{"compound": "clean AlAs(110)", "system": "reaction Te(C2H5)2(g) → TeC2H5* + C2H5* (dissociative adsorption; TeC2H5 goes to the As atom and C2H5 to the Al atom) at two bonded surface atoms (bare Al and bare As), 1.36 nm² cell", "method": "r2SCAN+rVV10", "remark": "charges from the smooth valence density", "Bader charge of the reacting As atom at the transition state [e]": -1.65, "Bader charge of the reacting Al atom at the transition state [e]": 2.00, "Bader charge of the reacting Te atom at the transition state [e]": 0.06, "Bader charge of the reacting C atom at the transition state [e]": -0.48}